{"formula": "Cu3Au2", "sg": "R-3m, no. 166", "xc": "PBEsol+SOC", "calculated E_gap [eV]": 0.00}
{"formula": "ZnLi2Si", "sg": "P63/mmc, no. 194", "case": "(0001)-oriented surface, 4.1 Å thick", "xc": "HSE06", "calculated E_gap [eV]": 0.43}
{"formula": "Ge2Si2C", "sg": "Cm, no. 8", "case": "(010)-oriented surface, 5.4 Å thick", "xc": "LDA", "calculated E_gap [eV]": 0.00}
{"formula": "RuOsNa2F12", "sg": "C2, no. 5", "xc": "HSE06", "calculated E_gap [eV]": 2.83}
{"formula": "Zr2O", "case": "(010) thin film, thickness: approx. 8 Å", "xc": "PBEsol+SOC", "calculated E_gap [eV]": 0.00}
{"formula": "GeHfBr6", "sg": "C2/m", "xc": "MS0", "calculated E_gap [eV]": 2.55}
{"formula": "Pd2S3", "sg": "Pmmn, no. 59", "case": "free-standing 2D crystal, number of layers: 2", "xc": "HISS", "calculated E_gap [eV]": 1.81}
{"formula": "TaBa2S2Se2", "sg": "I4/mmm, no. 139", "case": "(100)-oriented surface, 11.9 Å thick", "xc": "HSE06", "calculated E_gap [eV]": 0.00}